First-principles data

NiAs-type vanadium phosphide, without spin polarization by r2SCAN -> calculated band-gap energy 0.00 eV
(0001)-oriented Co2PtCu surface [P-3m1, #164] by learned potential, on a structure that it relaxed and DFT didn't -> C adsorption energy from a machine-learned potential (geometry optimized with that potential, not DFT) 3.61 eV, adsorption energy of CH3 predicted by a machine-learned interatomic potential on its own optimized structure, with no DFT optimization 0.59 eV, machine-learning force field (MLFF) ΔE_ads(C) − ΔE_ads(CH3) after MLFF relaxation with no DFT refinement 3.02 eV